With GGA-PBEsol, we obtain for the (010) surface plane of TaRu₃Co₂Al₄ in Amm2 (4.2 Å thick) a surface energy of 2.56 J/m2.